Q: What does PBE give for CuNi$_2$Co (P2/m) (uniaxial ε_[010] = -2.4%, ε$_⊥$ = 0)?
A: The magnetic moment per atom is 0.7 Bohr magnetons per atom.

Task: estimate the PBE+D3(BJ) result for VBiS$_4$ (P2/m).
Answer: heat of formation -0.5 eV atom⁻¹